Calculated properties

| Formula | System | Theory | Remark | Result |
|---|---|---|---|---|
| amorphous phase of In-Ga-Zn-O with 3:2:1 cation stoichiometry | O atom (of a hydroxyl; neighbours In at 2.12 Å (which has 6 O), In at 2.26 Å (6 O); H at 0.976 Å; 0.98 Å from the defect) at interstitial H (charge +1; as a hydroxyl; nearest metals Ga at 2.5 Å, In at 2.6 Å, In at 2.7 Å, In at 2.8 Å and In at 2.8 Å), 1 eV broadening, energy scale calibrated to ZnO's measured peak | r2SCAN with a full core hole | not checked against measurements; a learned potential made the glass | O K-edge XAS peak cross-section (1st of 3 peaks) 1.24 Mb; maximum cross-section σ_max of O K-edge absorption peak 2 of 3 1.01 Mb; absolute height of the 3rd of 3 oxygen K-edge absorption peaks 0.40 Mb |
| amorphous Ga-Zn-O with Ga:Zn = 1:5 | mean spectrum of 8 random O atoms, defect-free, quenched sample 3, 1 eV broadening, energy scale calibrated to ZnO's measured peak | r2SCAN with half a core hole | not checked against measurements; a learned potential made the glass | X-ray absorption cross section at the single peak of the oxygen K edge 1.13 Mb |
| reduced-density amorphous InGaZnO4 (ρ = 4.75 g cm⁻³) | O atom (neighbours Zn at 1.83 Å (which has 3 O), Ga at 1.85 Å (4 O), Ga at 2.15 Å (5 O)), defect-free, quenched sample 8, 1 eV broadening, energy scale calibrated to ZnO's measured peak | r2SCAN with half a core hole | not checked against measurements; a learned potential made the glass | O K-edge XAS peak cross-section (1st of 4 peaks) 0.97 Mb; maximum cross-section σ_max of O K-edge absorption peak 2 of 4 0.79 Mb; absolute height of the 3rd of 4 oxygen K-edge absorption peaks 0.89 Mb; photoabsorption cross-section σ at O K-edge peak 4 of 4 0.58 Mb |
| amorphous phase of In-Ga-Zn-O with 3:1:2 cation stoichiometry | O atom (neighbours Zn at 2.05 Å (which has 4 O), In at 2.08 Å (5 O), In at 2.13 Å (5 O), Zn at 2.21 Å (4 O); 2.48 Å from the defect) at an O vacancy (charge +2; the missing O was bonded to 2 In and 1 Zn; nearest metals Zn at 2.2 Å, In at 2.3 Å, In at 2.4 Å, Zn at 2.7 Å and In at 3.0 Å), 1 eV broadening, energy scale calibrated to ZnO's measured peak | r2SCAN with half a core hole | not checked against measurements; a learned potential made the glass; includes a lasting rearrangement of the glass | O K-edge XAS peak cross-section (1st of 3 peaks) 1.24 Mb; maximum cross-section σ_max of O K-edge absorption peak 2 of 3 0.92 Mb; absolute height of the 3rd of 3 oxygen K-edge absorption peaks 0.84 Mb |
| amorphous phase of In-Ga-Zn-O with 1:3:6 cation stoichiometry | O atom (neighbours Ga at 1.94 Å (which has 4 O), Zn at 1.96 Å (4 O), Zn at 1.97 Å (4 O), Zn at 2.01 Å (3 O); 2.57 Å from the defect) at an O vacancy (charge +2; the missing O was bonded to 4 Zn; nearest metals Zn at 2.4 Å, Zn at 2.8 Å, Zn at 3.0 Å, Zn at 3.1 Å and Ga at 3.6 Å), 1 eV broadening, energy scale calibrated to ZnO's measured peak | r2SCAN with half a core hole | not checked against measurements; a learned potential made the glass; includes a lasting rearrangement of the glass | O K-edge XAS peak cross-section (1st of 3 peaks) 0.92 Mb; maximum cross-section σ_max of O K-edge absorption peak 2 of 3 1.27 Mb; absolute height of the 3rd of 3 oxygen K-edge absorption peaks 0.56 Mb |
| amorphous In-Ga-Zn oxide (In:Ga:Zn = 4:2:3) | O atom (neighbours Ga at 1.85 Å (which has 5 O), Zn at 1.89 Å (4 O), Ga at 1.89 Å (4 O)), defect-free, quenched sample 6, 1 eV broadening, energy scale calibrated to ZnO's measured peak | r2SCAN with a full core hole | not checked against measurements; a learned potential made the glass | O K-edge XAS peak cross-section (1st of 2 peaks) 0.99 Mb; maximum cross-section σ_max of O K-edge absorption peak 2 of 2 1.13 Mb |
| amorphous In-Ga-O with In:Ga = 2:1 | O atom (neighbours In at 2.05 Å (which has 6 O), In at 2.08 Å (6 O), In at 2.15 Å (6 O)), defect-free, quenched sample 6, 1 eV broadening, energy scale calibrated to ZnO's measured peak | r2SCAN with half a core hole | not checked against measurements; a learned potential made the glass | O K-edge XAS peak cross-section (1st of 3 peaks) 1.04 Mb; maximum cross-section σ_max of O K-edge absorption peak 2 of 3 0.78 Mb; absolute height of the 3rd of 3 oxygen K-edge absorption peaks 0.95 Mb |
| amorphous In-Ga-O with In:Ga = 1:2 | O atom (neighbours Ga at 1.84 Å (which has 4 O), Ga at 1.89 Å (5 O), Ga at 2.11 Å (5 O)), defect-free, quenched sample 7, 1 eV broadening, energy scale calibrated to ZnO's measured peak | LAK with a full core hole on r2SCAN geometries | not checked against measurements; a learned potential made the glass | O K-edge XAS peak cross-section (1st of 3 peaks) 1.12 Mb; maximum cross-section σ_max of O K-edge absorption peak 2 of 3 0.96 Mb; absolute height of the 3rd of 3 oxygen K-edge absorption peaks 0.36 Mb |
| amorphous In-Zn-O with In:Zn = 5:1 | O atom (neighbours In at 2.17 Å (which has 5 O), In at 2.19 Å (6 O), In at 2.26 Å (5 O), In at 2.28 Å (5 O)), defect-free, quenched sample 1, 1 eV broadening, energy scale calibrated to ZnO's measured peak | r2SCAN with half a core hole | not checked against measurements; a learned potential made the glass | O K-edge XAS peak cross-section (1st of 3 peaks) 1.24 Mb; maximum cross-section σ_max of O K-edge absorption peak 2 of 3 0.72 Mb; absolute height of the 3rd of 3 oxygen K-edge absorption peaks 0.99 Mb |
| amorphous phase of In-Ga-Zn-O with 2:2:1 cation stoichiometry | O atom (of a hydroxyl; neighbours Ga at 1.93 Å (which has 4 O), Zn at 2.05 Å (4 O), In at 2.24 Å (6 O); H at 0.980 Å; 0.98 Å from the defect) at interstitial H (charge +1; as a hydroxyl; nearest metals Ga at 2.4 Å, Zn at 2.6 Å, In at 2.7 Å, Ga at 2.8 Å and In at 2.9 Å), 1 eV broadening, energy scale calibrated to ZnO's measured peak | r2SCAN with half a core hole | not checked against measurements; a learned potential made the glass | X-ray absorption cross section at the single peak of the oxygen K edge 1.97 Mb |
| amorphous In-Ga-O with In:Ga = 3:1 | O atom (neighbours Ga at 1.83 Å (which has 5 O), Ga at 1.99 Å (6 O), In at 2.14 Å (5 O), In at 2.36 Å (5 O); 2.85 Å from the defect) at an O vacancy (charge 0; the missing O was bonded to 4 In; nearest metals In at 1.7 Å, In at 2.3 Å, In at 2.6 Å, In at 2.7 Å and Ga at 2.9 Å), 1 eV broadening, energy scale calibrated to ZnO's measured peak | r2SCAN with half a core hole | not checked against measurements; a learned potential made the glass; it may ionize in a larger cell | O K-edge XAS peak cross-section (1st of 3 peaks) 1.00 Mb; maximum cross-section σ_max of O K-edge absorption peak 2 of 3 1.03 Mb; absolute height of the 3rd of 3 oxygen K-edge absorption peaks 0.79 Mb |
| amorphous In-Ga-Zn oxide (In:Ga:Zn = 2:3:1) | O atom (neighbours Zn at 2.03 Å (which has 5 O), In at 2.11 Å (6 O), In at 2.12 Å (5 O), In at 2.34 Å (6 O)), defect-free, quenched sample 7, 1 eV broadening, energy scale calibrated to ZnO's measured peak | r2SCAN with a full core hole | not checked against measurements; a learned potential made the glass | O K-edge XAS peak cross-section (1st of 3 peaks) 1.08 Mb; maximum cross-section σ_max of O K-edge absorption peak 2 of 3 0.90 Mb; absolute height of the 3rd of 3 oxygen K-edge absorption peaks 0.33 Mb |
| amorphous In-Ga oxide (In:Ga = 1:5) | O atom (neighbours Ga at 1.80 Å (which has 4 O), Ga at 1.85 Å (5 O), Ga at 1.93 Å (5 O)), defect-free, quenched sample 1, 1 eV broadening, energy scale calibrated to ZnO's measured peak | r2SCAN with a full core hole | not checked against measurements; a learned potential made the glass | O K-edge XAS peak cross-section (1st of 3 peaks) 1.18 Mb; maximum cross-section σ_max of O K-edge absorption peak 2 of 3 0.92 Mb; absolute height of the 3rd of 3 oxygen K-edge absorption peaks 0.91 Mb |
| amorphous Ga-Zn-O with Ga:Zn = 1:1 | O atom (neighbours Ga at 1.80 Å (which has 4 O), Zn at 1.91 Å (4 O), Zn at 1.91 Å (4 O); 3.32 Å from the defect) at an O vacancy (charge +2; the missing O was bonded to 1 Ga and 2 Zn; nearest metals Zn at 2.5 Å, Zn at 2.5 Å, Ga at 2.8 Å, Ga at 3.1 Å and Ga at 3.4 Å), 1 eV broadening, energy scale calibrated to ZnO's measured peak | r2SCAN with half a core hole | not checked against measurements; a learned potential made the glass; includes a lasting rearrangement of the glass | O K-edge XAS peak cross-section (1st of 3 peaks) 1.07 Mb; maximum cross-section σ_max of O K-edge absorption peak 2 of 3 1.02 Mb; absolute height of the 3rd of 3 oxygen K-edge absorption peaks 0.92 Mb |
| amorphous phase of In-Ga-Zn-O with 3:1:1 cation stoichiometry | O atom (neighbours In at 2.03 Å (which has 6 O), In at 2.05 Å (6 O), In at 2.10 Å (6 O)), defect-free, quenched sample 8, 1 eV broadening, energy scale calibrated to ZnO's measured peak | r2SCAN with half a core hole | not checked against measurements; a learned potential made the glass | O K-edge XAS peak cross-section (1st of 4 peaks) 0.94 Mb; maximum cross-section σ_max of O K-edge absorption peak 2 of 4 0.82 Mb; absolute height of the 3rd of 4 oxygen K-edge absorption peaks 0.77 Mb; photoabsorption cross-section σ at O K-edge peak 4 of 4 0.82 Mb |
| amorphous phase of In-Ga-Zn-O with 1:1:2 cation stoichiometry | O atom (neighbours Ga at 1.96 Å (which has 5 O), Zn at 2.08 Å (5 O), In at 2.15 Å (6 O), In at 2.18 Å (5 O)), defect-free, quenched sample 7, 1 eV broadening, energy scale calibrated to ZnO's measured peak | LAK with a full core hole on r2SCAN geometries | not checked against measurements; a learned potential made the glass | O K-edge XAS peak cross-section (1st of 2 peaks) 0.96 Mb; maximum cross-section σ_max of O K-edge absorption peak 2 of 2 0.80 Mb |
| amorphous In-Zn-O with In:Zn = 1:5 | O atom (neighbours Zn at 1.96 Å (which has 4 O), Zn at 1.97 Å (4 O), Zn at 2.09 Å (5 O), In at 2.10 Å (5 O)), defect-free, quenched sample 4, 1 eV broadening, energy scale calibrated to ZnO's measured peak | r2SCAN with a full core hole | not checked against measurements; a learned potential made the glass | O K-edge XAS peak cross-section (1st of 4 peaks) 1.04 Mb; maximum cross-section σ_max of O K-edge absorption peak 2 of 4 0.64 Mb; absolute height of the 3rd of 4 oxygen K-edge absorption peaks 0.76 Mb; photoabsorption cross-section σ at O K-edge peak 4 of 4 0.42 Mb |
| amorphous In-Zn-O with In:Zn = 1:2 | O atom (neighbours Zn at 1.99 Å (which has 4 O), Zn at 2.07 Å (4 O), In at 2.10 Å (5 O), In at 2.11 Å (5 O)), defect-free, quenched sample 6, 1 eV broadening, energy scale calibrated to ZnO's measured peak | r2SCAN with a full core hole | not checked against measurements; a learned potential made the glass | O K-edge XAS peak cross-section (1st of 3 peaks) 0.91 Mb; maximum cross-section σ_max of O K-edge absorption peak 2 of 3 0.74 Mb; absolute height of the 3rd of 3 oxygen K-edge absorption peaks 0.79 Mb |
| amorphous In-Ga-Zn oxide (In:Ga:Zn = 1:2:1) | O atom (neighbours Ga at 1.85 Å (which has 4 O), Zn at 1.92 Å (4 O), In at 2.06 Å (4 O); 3.03 Å from the defect) at an O vacancy (charge 0; the missing O was bonded to 1 In, 1 Ga and 1 Zn; nearest metals Ga at 1.7 Å, Zn at 1.7 Å, In at 2.9 Å, Ga at 3.1 Å and Ga at 3.2 Å), 1 eV broadening, energy scale calibrated to ZnO's measured peak | LAK with a full core hole on r2SCAN geometries | not checked against measurements; a learned potential made the glass; includes a lasting rearrangement of the glass | O K-edge XAS peak cross-section (1st of 4 peaks) 0.90 Mb; maximum cross-section σ_max of O K-edge absorption peak 2 of 4 0.85 Mb; absolute height of the 3rd of 4 oxygen K-edge absorption peaks 0.62 Mb; photoabsorption cross-section σ at O K-edge peak 4 of 4 0.44 Mb |
| amorphous phase of In-Ga-Zn-O with 2:1:3 cation stoichiometry | O atom (neighbours Ga at 1.86 Å (which has 4 O), Zn at 1.89 Å (4 O), In at 2.15 Å (6 O)), defect-free, quenched sample 6, 1 eV broadening, energy scale calibrated to ZnO's measured peak | r2SCAN with half a core hole | not checked against measurements; a learned potential made the glass | O K-edge XAS peak cross-section (1st of 2 peaks) 1.17 Mb; maximum cross-section σ_max of O K-edge absorption peak 2 of 2 1.22 Mb |
| amorphous phase of In-Ga-Zn-O with 1:4:1 cation stoichiometry | O atom (of a hydroxyl; neighbours Ga at 1.84 Å (which has 4 O), Zn at 2.05 Å (4 O); H at 0.981 Å; 0.98 Å from the defect) at interstitial H (charge +1; as a hydroxyl; nearest metals Ga at 2.4 Å, Zn at 2.5 Å, Ga at 3.1 Å, Ga at 3.2 Å and Ga at 3.3 Å), 1 eV broadening, energy scale calibrated to ZnO's measured peak | LAK with a full core hole on r2SCAN geometries | not checked against measurements; a learned potential made the glass; includes a lasting rearrangement of the glass | O K-edge XAS peak cross-section (1st of 2 peaks) 1.40 Mb; maximum cross-section σ_max of O K-edge absorption peak 2 of 2 0.39 Mb |
| amorphous Ga-Zn-O with Ga:Zn = 1:2 | O atom (neighbours Zn at 1.86 Å (which has 4 O), Zn at 1.88 Å (4 O), Zn at 1.91 Å (4 O)), defect-free, quenched sample 5, 1 eV broadening, energy scale calibrated to ZnO's measured peak | LAK with a full core hole on r2SCAN geometries | not checked against measurements; a learned potential made the glass | O K-edge XAS peak cross-section (1st of 5 peaks) 0.94 Mb; maximum cross-section σ_max of O K-edge absorption peak 2 of 5 0.91 Mb; absolute height of the 3rd of 5 oxygen K-edge absorption peaks 0.56 Mb; photoabsorption cross-section σ at O K-edge peak 4 of 5 0.42 Mb; photoabsorption cross-section σ at O K-edge peak 5 of 5 0.45 Mb |
| amorphous Ga-Zn-O with Ga:Zn = 2:1 | O atom (neighbours Ga at 1.80 Å (which has 4 O), Zn at 1.92 Å (4 O), Zn at 1.93 Å (5 O)), defect-free, quenched sample 2, 1 eV broadening, energy scale calibrated to ZnO's measured peak | r2SCAN with a full core hole | not checked against measurements; a learned potential made the glass | O K-edge XAS peak cross-section (1st of 2 peaks) 1.00 Mb; maximum cross-section σ_max of O K-edge absorption peak 2 of 2 0.37 Mb |
| amorphous Ga-Zn oxide (Ga:Zn = 5:1) | O atom (neighbours Ga at 1.80 Å (which has 4 O), Ga at 1.83 Å (4 O), Zn at 2.03 Å (5 O)), defect-free, quenched sample 7, 1 eV broadening, energy scale calibrated to ZnO's measured peak | r2SCAN with half a core hole | not checked against measurements; a learned potential made the glass | O K-edge XAS peak cross-section (1st of 2 peaks) 0.88 Mb; maximum cross-section σ_max of O K-edge absorption peak 2 of 2 1.06 Mb |
| amorphous In-Zn oxide (In:Zn = 1:1) | O atom (neighbours In at 2.05 Å (which has 5 O), In at 2.09 Å (5 O), In at 2.21 Å (6 O)), defect-free, quenched sample 7, 1 eV broadening, energy scale calibrated to ZnO's measured peak | r2SCAN with a full core hole | not checked against measurements; a learned potential made the glass | O K-edge XAS peak cross-section (1st of 4 peaks) 0.80 Mb; maximum cross-section σ_max of O K-edge absorption peak 2 of 4 0.68 Mb; absolute height of the 3rd of 4 oxygen K-edge absorption peaks 0.63 Mb; photoabsorption cross-section σ at O K-edge peak 4 of 4 0.42 Mb |
| amorphous In-Zn-O with In:Zn = 1:3 | O atom (neighbours Zn at 1.89 Å (which has 3 O), Zn at 1.95 Å (4 O), Zn at 1.97 Å (5 O), In at 2.14 Å (5 O); 2.17 Å from the defect) at an O vacancy (charge 0; the missing O was bonded to 1 In and 3 Zn; nearest metals In at 1.7 Å, Zn at 1.8 Å, Zn at 2.1 Å, Zn at 2.5 Å and In at 3.3 Å), 1 eV broadening, energy scale calibrated to ZnO's measured peak | r2SCAN with a full core hole | not checked against measurements; a learned potential made the glass; it may ionize in a larger cell | O K-edge XAS peak cross-section (1st of 3 peaks) 0.79 Mb; maximum cross-section σ_max of O K-edge absorption peak 2 of 3 0.64 Mb; absolute height of the 3rd of 3 oxygen K-edge absorption peaks 0.69 Mb |
| amorphous In-Ga-Zn oxide (In:Ga:Zn = 10:1:1) | O atom (neighbours Zn at 1.88 Å (which has 3 O), In at 2.18 Å (5 O), In at 2.29 Å (6 O), In at 2.36 Å (6 O); 2.85 Å from the defect) at an O vacancy (charge +2; the missing O was bonded to 2 In and 1 Zn; nearest metals In at 2.4 Å, Zn at 2.5 Å, In at 2.6 Å, In at 3.3 Å and In at 3.6 Å), 1 eV broadening, energy scale calibrated to ZnO's measured peak | r2SCAN with half a core hole | not checked against measurements; a learned potential made the glass; the structure isn't a minimum in HSE06; includes a lasting rearrangement of the glass | O K-edge XAS peak cross-section (1st of 2 peaks) 0.88 Mb; maximum cross-section σ_max of O K-edge absorption peak 2 of 2 1.05 Mb |
| amorphous In-Ga-O with In:Ga = 1:1 | O atom (of a hydroxyl; neighbours Ga at 2.10 Å (which has 5 O), In at 2.19 Å (6 O), In at 2.28 Å (6 O); H at 0.975 Å; 0.98 Å from the defect) at interstitial H (charge +1; as a hydroxyl; nearest metals In at 2.5 Å, Ga at 2.7 Å, In at 2.7 Å, In at 2.8 Å and Ga at 2.9 Å), 1 eV broadening, energy scale calibrated to ZnO's measured peak | r2SCAN with half a core hole | not checked against measurements; a learned potential made the glass | O K-edge XAS peak cross-section (1st of 3 peaks) 0.95 Mb; maximum cross-section σ_max of O K-edge absorption peak 2 of 3 1.22 Mb; absolute height of the 3rd of 3 oxygen K-edge absorption peaks 0.89 Mb |
| amorphous In-Ga-Zn oxide (In:Ga:Zn = 4:1:1) | O atom (neighbours Zn at 1.98 Å (which has 5 O), In at 2.06 Å (5 O), In at 2.11 Å (5 O)), defect-free, quenched sample 7, rearranged to a lower form, 1 eV broadening, energy scale calibrated to ZnO's measured peak | r2SCAN with half a core hole | not checked against measurements; a learned potential made the glass | O K-edge XAS peak cross-section (1st of 3 peaks) 1.03 Mb; maximum cross-section σ_max of O K-edge absorption peak 2 of 3 0.79 Mb; absolute height of the 3rd of 3 oxygen K-edge absorption peaks 0.46 Mb |
| amorphous In-Zn-O with In:Zn = 2:1 | O atom (neighbours In at 2.05 Å (which has 4 O), In at 2.16 Å (6 O), In at 2.38 Å (6 O), In at 2.41 Å (6 O); 1.82 Å from the defect) at an O vacancy (charge +2; the missing O was bonded to 3 In; nearest metals In at 2.2 Å, In at 2.4 Å, In at 2.6 Å, In at 3.2 Å and Zn at 3.3 Å), 1 eV broadening, energy scale calibrated to ZnO's measured peak | LAK with a full core hole on r2SCAN geometries | not checked against measurements; a learned potential made the glass | O K-edge XAS peak cross-section (1st of 2 peaks) 1.09 Mb; maximum cross-section σ_max of O K-edge absorption peak 2 of 2 0.58 Mb |
| amorphous phase of In-Ga-Zn-O with 1:3:2 cation stoichiometry | O atom (neighbours Zn at 1.98 Å (which has 4 O), Zn at 2.02 Å (5 O), Ga at 2.03 Å (5 O), In at 2.07 Å (4 O)), defect-free, quenched sample 7, 1 eV broadening, energy scale calibrated to ZnO's measured peak | r2SCAN with a full core hole | not checked against measurements; a learned potential made the glass | O K-edge XAS peak cross-section (1st of 4 peaks) 0.97 Mb; maximum cross-section σ_max of O K-edge absorption peak 2 of 4 0.71 Mb; absolute height of the 3rd of 4 oxygen K-edge absorption peaks 0.69 Mb; photoabsorption cross-section σ at O K-edge peak 4 of 4 0.62 Mb |